Computed values

At the r²SCAN+U level, the (01-1) surface plane of MgV4O10 (P-1, no. 2) shows an adsorption energy of H2O on a metal or metalloid ion of -1.16 eV, an adsorption energy of CO on a metal or metalloid ion of -0.50 eV and an adsorption energy of CO on a metal or metalloid ion less that of H2O of 0.65 eV.
At the RPBE level, the (10-10) surface of IrPd3Sb4 (P-3m1) shows an adsorption energy of H by RPBE of -0.20 eV.
At the HSE06, as a correction to r²SCAN+rVV10 level, the (010) surface plane of BeZnAsI (Pna2_1, no. 33) (against: water) shows an ionisation energy by HSE06 of 5.85 eV and an electron affinity by HSE06 of 2.86 eV.
According to r2SCAN, InAlSe3 (Cc, no. 9) has a volume of 27.4 Å³ per atom.
According to r2SCAN, FeCo4Ga (C2/m, no. 12) has a volume of 11.5 Å³ per atom.
According to PBEsol, the (10-1) surface plane of Li13Zn11N12 (P1, no. 1) has a surface energy of 1.07 J/m².
According to r2SCAN, KCa6O6(O2) (P21/m) has an energy of formation of -2.72 eV per atom.
According to r2SCAN, Ni3Pt13Cu2 (P-31m, no. 162) has a net moment of 0.18 μB per atom.
According to r2SCAN, HfAuAl (F-43m, no. 216) has a density of 11.01 g/cm³, an energy above competing phases of 25 meV/atom and a cohesive energy of 5.08 eV/atom.
At the r2SCAN level, Co12Zn3InN3 (R-3m, no. 166) shows a net moment of 0.76 μB per atom.
According to r2SCAN, RbHf7Nb2N10 (R-3m, no. 166) has a net moment of 0.00 μB per atom.
According to HSE06, BiMg6RhSn10O30 (Cm) has a computed band gap of 1.83 eV.
According to a fit to the RPA's screening (on r²SCAN's bands), Ba3NF3 (P2_1/m, no. 11) has an inverse range of the screening of 1.24 Å⁻¹.
According to r2SCAN, KCu6O8 (I4/mmm, no. 139) has a largest atomic moment of 0.38 μB, a magnetisation of 0.00 T, a size of the spin polarisation at Fermi level of 0.00 % and a lead of parallel spins over the best other order of -9 meV per magnetic atom.
According to r2SCAN, KAl7Si2F30 (R-3, no. 148) has a bulk modulus of 36 GPa.
According to HSE06, Hf2N2Te (P2_1/m, no. 11) has a computed band gap of 1.77 eV.
At the r²SCAN+rVV10 level, RbNa2As (Pmmn) shows a shear modulus of 9 GPa and a Young's modulus of 23 GPa.
According to r2SCAN, the (103) surface plane of YCu2Al5 (Immm, no. 71) has an adsorption energy of F by r2SCAN of -1.81 eV.
At the r2SCAN level, V3OsBe8 (P3m1, no. 156) shows an energy of formation of -0.39 eV per atom.
According to HSE06, Cs2K2Ba5O7 (P-3m1) has a computed least direct gap of 2.79 eV and a computed band gap with spin-orbit coupling of 2.42 eV.
According to r2SCAN, La3CuSnS7 (P6_3, no. 173) has an energy of formation of -1.80 eV per atom.
At the r2SCAN level, Ti5Si2As2 (Cmce, no. 64) shows a density of 5.23 g/cm³, an energy above competing phases of -45 meV/atom, a cohesive energy of 5.25 eV/atom and a states at Fermi level of 0.34 per eV per atom.
At the a learned potential, on slabs that it relaxed and DFT didn't level, NaC2H (Pbcm, no. 57) shows a mean surface energy of the equilibrium shape, from slabs that a learned potential relaxed and DFT didn't of 0.21 J/m², a share of the equilibrium shape on its main form of face, from slabs that a learned potential relaxed and DFT didn't of 89 %, a flatness of the equilibrium shape, from slabs that a learned potential relaxed and DFT didn't of 12.17, an elongation of the equilibrium shape, from slabs that a learned potential relaxed and DFT didn't of 2.05 and a sphericity of the equilibrium shape, from slabs that a learned potential relaxed and DFT didn't of 0.32.
At the r2SCAN level, Ti2Mo2Au6N3 (R-3m, no. 166) shows a bulk modulus of 203 GPa.
At the r2SCAN level, the (10-14) surface of hR24-WB3 (R-3m) shows a work function of 4.92 eV.
At the r2SCAN level, the (11-3) surface plane of YbTi8O6 (P2/m, no. 10) shows a work function of 3.23 eV.
According to HSE06 with spin-orbit coupling, BaYAuTe3 (Cmcm, no. 63) has an excess of the least direct gap over the band gap by HSE06 with spin-orbit coupling of 0.31 eV and a narrowing of HSE06's band gap by spin-orbit coupling of 0.21 eV.
At the HSE06+D3 level, CuCl2 (Cmc21) shows a net moment of 0.00 μB per atom.
According to r2SCAN, Sr3Ni2O6 (R-3c, no. 167) (remark: the magnetic order is undecided) has a net moment of 0.18 μB per atom.
At the r²SCAN+rVV10 level, LaCu3 (R-3m, no. 166) shows an energy of formation of -0.11 eV per atom.
According to r²SCAN, harmonic, ZnS2 (Pa-3) has a lowest optical phonon at Γ (negative if imaginary) by r2SCAN of 77 cm⁻¹, a highest phonon at Γ without the LO shift by r2SCAN of 502 cm⁻¹, a lowest phonon among the waves that double the cell (negative if imaginary) by r2SCAN of 71 cm⁻¹, a most imaginary phonon (negative, or 0 if there is none) by r2SCAN of 0 cm⁻¹, a top of the phonon spectrum by r2SCAN of 502 cm⁻¹ and a mean phonon frequency by r2SCAN of 214 cm⁻¹.
According to r2SCAN, Y4GeS4 (C2/m, no. 12) has a net moment of 0.00 μB per atom.